* Al$_2$BN$_3$ [No. 119]: PBEsol calculated density 3.339 g/cm^3, mean nearest-neighbour (NN) spacing 1.765 angstrom, length of lattice vector a 2.891 angstrom, lattice constant c 12.71 angstrom, mean bond length between the N site and its 4 nearest neighbours 1.796 angstrom
* SrPbSe2 [P4/mmm]: PBEsol bulk modulus 49 GPa
* LiNi$_2$Ge [No. 225], lattice parameters set to LiNi$_2$Sn values: PBEsol elastic stiffness coefficient c$_{44}$ 55.34 GPa, maximum local spin moment 0.000 Bohr magnetons, ν$_{VRH}$ 0.333
* Ga$_3$P$_2$As [No. 119]: PBEsol harmonic mean of the directional hole effective masses 0.166 m₀